{"formula": "CaLa2AgAu5", "sg": "Amm2", "xc": "r2SCAN", "average bond length from Au to its 3 closest atoms [Å]": 2.746}